RuNb3 (0 1 0) [No. 71], film thickness 9.0 Å; HSE; mean density of states in a window of roughly ±0.2 eV centred on E_F 0.648 states/eV per atom
InCu2Ba (10-10) [No. 194], film thickness 11.7 Å; TASK (remark: doubtful); mean density of states in a window of roughly ±0.2 eV centred on E_F 0.468 states/eV per atom
Au6La (0 0 1) [No. 15], film thickness 8.9 Å; r²SCAN; mean density of states in a window of roughly ±0.2 eV centred on E_F 0.277 states/eV per atom
PtRh2Ir [No. 166]; DFT-LDA; mean density of states in a window of roughly ±0.2 eV centred on E_F 1.314 states/eV per atom; mean Fermi velocity ⟨v_F⟩ 4.553 10⁵ m/s
La3PSe2 (0 0 1) [No. 71], film thickness 12.8 Å; GGA-PBEsol; mean density of states in a window of roughly ±0.2 eV centred on E_F 0.486 states/eV per atom
PtB (platinum monoboride) [No. 164]; DFT-LDA; mean density of states in a window of roughly ±0.2 eV centred on E_F 0.095 states/eV per atom
Zn3WZr4 (1 1 0) [No. 123], film thickness 11.8 Å; r²SCAN+SOC; mean density of states in a window of roughly ±0.2 eV centred on E_F 0.819 states/eV per atom
BaPtAuBi2 [P21/m], (100) surface, 10.0 Å film; GGA-PBEsol; mean density of states in a window of roughly ±0.2 eV centred on E_F 0.497 states/eV per atom
MgTiZn [P4/nmm], (100) surface, 7.9 Å film; r²SCAN; mean density of states in a window of roughly ±0.2 eV centred on E_F 0.766 states/eV per atom
RhPdAs [P4/nmm], (100) surface, 7.7 Å film; r²SCAN+D3(BJ)-ATM; mean density of states in a window of roughly ±0.2 eV centred on E_F 0.492 states/eV per atom
Pd3ZnIn2 [P4/mmm]; r²SCAN+SOC; mean density of states in a window of roughly ±0.2 eV centred on E_F 0.337 states/eV per atom
Ga2Co3Fe (1 0 1) [No. 123], film thickness 5.4 Å; GGA-PBEsol; mean density of states in a window of roughly ±0.2 eV centred on E_F 0.795 states/eV per atom; spin polarization P close to the Fermi level -33.63 %; largest atomic spin magnetic moment 2.632 Bohr magnetons
FeNb5 (1 0 0) [No. 65], film thickness 6.8 Å; MS-B86bl; mean density of states in a window of roughly ±0.2 eV centred on E_F 1.076 states/eV per atom; spin polarization P close to the Fermi level -7.31 %; largest atomic spin magnetic moment 1.840 Bohr magnetons
BiCsN (0 1 0) [No. 12], film thickness 8.1 Å; vdW-DF3-opt2; mean density of states in a window of roughly ±0.2 eV centred on E_F 0.773 states/eV per atom
GaCu2Y2 [No. 71]; HSE; mean density of states in a window of roughly ±0.2 eV centred on E_F 0.627 states/eV per atom
In4CuPt2 (10-11) [No. 166], film thickness 7.4 Å; HSEsol; mean density of states in a window of roughly ±0.2 eV centred on E_F 0.348 states/eV per atom
AgVZr (1 0 0) [No. 129], film thickness 10.7 Å; GGA-PBEsol; mean density of states in a window of roughly ±0.2 eV centred on E_F 1.091 states/eV per atom
ScRh4Ga3 [R-3m]; GGA-PBEsol; mean density of states in a window of roughly ±0.2 eV centred on E_F 0.297 states/eV per atom; isotropic shear modulus μ (Hill approximation) 80.53 GPa; aggregate Young's modulus Y (VRH) 212.7 GPa; elastic stiffness coefficient c11 308.8 GPa; elastic stiffness coefficient c12 149.0 GPa; elastic stiffness coefficient c13 132.6 GPa
IrCr (1 0 0) [No. 51], film thickness 8.3 Å; rMS-RPBEl; mean density of states in a window of roughly ±0.2 eV centred on E_F 0.928 states/eV per atom
AlB2-type titanium diboride (10-11) [No. 191], film thickness 10.1 Å; HSE12s; mean density of states in a window of roughly ±0.2 eV centred on E_F 0.231 states/eV per atom
TiScP (1 0 1) [No. 129], film thickness 13.1 Å; HSE; mean density of states in a window of roughly ±0.2 eV centred on E_F 0.637 states/eV per atom
SnMnSe4 [No. 10], nanosheet, 2-layer stack; PBEsol+SOC; mean density of states in a window of roughly ±0.2 eV centred on E_F 0.264 states/eV per atom; largest atomic spin magnetic moment 3.007 Bohr magnetons; magnitude of the largest atomic orbital magnetic moment 0.038 Bohr magnetons
Ta2MoN3 [Pmc21], (110) surface, 8.2 Å film; HISS; mean density of states in a window of roughly ±0.2 eV centred on E_F 0.259 states/eV per atom
Ru6Nb2B (1 1 1) [No. 225], film thickness 13.6 Å; r²SCAN+D3(BJ)-ATM; mean density of states in a window of roughly ±0.2 eV centred on E_F 0.876 states/eV per atom
CoPdNi5 [R3m], (11-20) surface, 3.8 Å film; vdW-DF-C09; mean density of states in a window of roughly ±0.2 eV centred on E_F 1.689 states/eV per atom; spin polarization P close to the Fermi level -78.56 %; largest atomic spin magnetic moment 1.915 Bohr magnetons
PbYb (1 1 0) [No. 123], film thickness 5.0 Å; MVS (remark: doubtful); mean density of states in a window of roughly ±0.2 eV centred on E_F 0.395 states/eV per atom
CuNbSe2 [No. 186]; r²SCAN; mean density of states in a window of roughly ±0.2 eV centred on E_F 0.052 states/eV per atom
Co4LaCaGe4 (1 0 1) [No. 123], film thickness 14.8 Å; GGA-PBEsol; mean density of states in a window of roughly ±0.2 eV centred on E_F 0.628 states/eV per atom
Cu2RhSc (1 0 0) [No. 139], film thickness 3.7 Å; GGA-PBEsol; mean density of states in a window of roughly ±0.2 eV centred on E_F 0.429 states/eV per atom
Ga6Ni5 (0 0 1) [No. 71], film thickness 5.9 Å; GAM; mean density of states in a window of roughly ±0.2 eV centred on E_F 0.564 states/eV per atom
TaZr2Si2 (1 0 0) [No. 127], film thickness 17.1 Å; HSE; mean density of states in a window of roughly ±0.2 eV centred on E_F 0.486 states/eV per atom
Ni2B [Pnma], (010) surface, 9.6 Å film; r²SCAN; mean density of states in a window of roughly ±0.2 eV centred on E_F 0.523 states/eV per atom